Simulation summary

crystal, symmetry, case, functional, remark, result
Ge-doped monoclinic Hf₀.₅Zr₀.₅O₂ (P21/c) with 3.12% of cation sites doped and uncompensated O vacancies on 3.12% of O sites, -, "zero stress, one Zr₁₆Hf₁₅GeO₆₂ special quasirandom structure (SQS)", r2SCAN+rVV10, not checked against measurements, energy relative to the polar Pca21 phase -39.0 meV per formula unit
melt-quenched amorphous InGaZnO₄ (quench rate 270 K/ps), -, "O atom (of a hydroxyl; neighbours Ga at 1.91 Å (which has 3 O), In at 2.31 Å (6 O), In at 2.44 Å (5 O); H at 1.016 Å; 1.02 Å from the defect) at interstitial H (charge -1; as a hydroxyl; nearest metals Ga at 2.3 Å, Ga at 2.6 Å, In at 2.9 Å, Ga at 2.9 Å and Zn at 3.0 Å)", r²SCAN, "such values missed their lab check; a learned potential made the glass; metals trap two of the electrons, and in HSE06 such forms are almost never as stable as charge +1; includes a lasting rearrangement of the glass", quadrupole coupling C_Q of ¹⁷O 4.89 MHz; field-gradient asymmetry η 0.64
amorphous indium gallium zinc oxide with an atomic ratio of In:Ga:Zn = 1:1:2, -, "O atom (bonded to 2 In and 2 Zn; 3.77 Å from the defect) at interstitial H (charge -1; as a hydroxyl; nearest metals Zn at 2.3 Å, Zn at 2.4 Å, In at 2.5 Å, Zn at 2.8 Å and Zn at 3.1 Å)", r²SCAN, "such values missed their lab check; a learned potential made the glass; metals trap two of the electrons, and in HSE06 such forms are almost never as stable as charge +1", quadrupole coupling C_Q of ¹⁷O -1.83 MHz; field-gradient asymmetry η 0.67
amorphous indium gallium zinc oxide with an atomic ratio of In:Ga:Zn = 2:1:1, -, "O atom (neighbours Ga at 1.84 Å (which has 4 O), In at 2.10 Å (4 O), In at 2.20 Å (5 O); 2.59 Å from the defect) at an O vacancy holding one H (charge -1; as H on metal; the missing O was bonded to 2 In and 2 Zn; nearest metals Zn at 1.5 Å, Zn at 2.1 Å, In at 2.5 Å, In at 2.5 Å and In at 2.9 Å)", r²SCAN, "such values missed their lab check; a learned potential made the glass; it may ionize in a larger cell; metals trap two of the electrons, and in HSE06 such forms are almost never as stable as charge +1; includes a lasting rearrangement of the glass", quadrupole coupling C_Q of ¹⁷O 6.13 MHz; field-gradient asymmetry η 0.23
clean (110) surface of molybdenum, -, "Cl atom (bonded to Mo, and to 2 Mo of the surface) of intact adsorbed MoO2Cl2, 0.89 nm⁻² coverage", RPBE ΔSCF on r2SCAN+rVV10 geometries, "its lab check passed, but had no case like this; partly dissociated, with a bond stretched by over 18%; at best metastable, as a reacted form is lower", "core-level Cl 2p3/2 binding energy (from the Fermi level, calibrated to one measured line) 198.93 eV"
"indium gallium oxide (amorphous, 3 In per 1 Ga)", -, "In atom (neighbours O at 2.05, 2.14, 2.15, 2.19 and 2.19 Å; nearest metal Ga at 3.11 Å), pristine structure from quench run 3", r2SCAN ΔSCF, not checked against measurements; a learned potential made the glass, core-level In 3d binding-energy shift (relative to its element's mean in the defect-free film) 0.35 eV
layer of P adatoms on the (0001) surface of Ru, -, in-plane cell area 1.02 nm², r2SCAN+rVV10//rev-vdW-DF2, -, "mean formation energy per adsorbate (13.8 per nm², against PH3(g) and H2(g)) -1.49 eV; mean formation energy per adsorbate (15.7 per nm², against PH3(g) and H2(g)) -1.25 eV"
"silanol-terminated SiO₂ (α-cristobalite, (101) face) with 4.9 single ≡Si–OH sites per nm²", -, "surface O atom (bonded to 2 Si, and to Ru of the adsorbate; 2.1 Å below the adsorbate-free surface's top heavy atom) beside the adsorbed product of the step O-Ru(C5H5)* + H2 → O-RuH* + CpH (earlier: RuCp2 binds at O-H and loses Cp as CpH), 0.61 nm⁻² coverage", PBEsol ΔSCF on r2SCAN+rVV10 geometries, "its lab check passed, but had no case like this; the product may have lower forms", "core-level O 1s binding energy (from the vacuum level of the adsorbate-free surface, calibrated to one measured line) 537.85 eV; core-level O 1s binding-energy shift (relative to the substrate's own line) -0.09 eV"
gaseous TiF(OH)3, -, name: fluorotrihydroxotitanium, ωB97M-V without VV10//ωB97X-D3(BJ), -, dipole moment 3.46 D
diamond cubic Si, Fd-3m, "Au on Si's site next to interstitial H, charge -1, spin 1/2, about C1 symmetry, nucleus: Au with 1 H at 1.62 Å and 4 Si at 2.39 to 2.45 Å, part of the defect, 2.45 Å from the atom with the most spin", HSE06, -, net spin on the atom (in its Voronoi cell) 0.164 electrons; net s spin on the atom (in its PAW sphere) -0.002 electrons; net p spin on the atom (in its PAW sphere) 0.081 electrons; net d spin on the atom (in its PAW sphere) 0.036 electrons
delta-ZnCl₂ (100), -, "reaction Zn* + Cl* + Hacac(g) → Zn(acac)* + HCl(g) at a top Zn atom (originally bonded to 4 Cl), surface area of 1.82 nm² per cell", HSE06-D3(BJ)//r2SCAN+rVV10, not checked against measurements, reaction energy of the ligand's uptake 0.45 eV
dissociative electron attachment to gas-phase WOCl₄(OH₂) yielding Cl⁻ and WOCl₃(OH₂), -, -, ωB97M-V//ωB97X-D3(BJ), not checked against measurements, thermochemical threshold energy at 0 K -1.14 eV
gas-phase reaction N(CH3)3 → CH3N(CH2)CH3 + H, -, -, a collision-limit estimate on PBE0-D3(BJ) with Lindemann falloff, not checked against measurements, "log10 of an upper bound on the rate constant in s⁻¹ (300 °C, in 100 Pa of N2) -15.9"
4-atom In cluster on the bare AlN(101̄0) surface, -, "putative global minimum, unreacted with the surface", rev-vdW-DF2, the same calculation in r2SCAN+rVV10 missed its lab check, binding energy per atom against isolated adatoms (positive if bound) 0.37 eV; energy to detach one atom as an isolated adatom 0.66 eV; binding energy per atom against free atoms (positive if bound) 2.36 eV; energy to split into adsorbed clusters of 2 and 2 atoms 1.05 eV
F-loss channel forming AlCl⁻ in DEA to gaseous AlFCl, -, -, CCSD(T)//ωB97X-D3(BJ), not checked against measurements, thermochemical threshold energy at 0 K 4.49 eV
Al-terminated θ-CuAl₂(001) with one Cu atom 3.5 Å below the surface replaced by As, -, -, rev-vdW-DF2, this method missed its lab check on pure metals, "substitution energy (As taken from gaseous AsH3 minus 3/2 H2, Cu returned to solid Cu) 0.54 eV"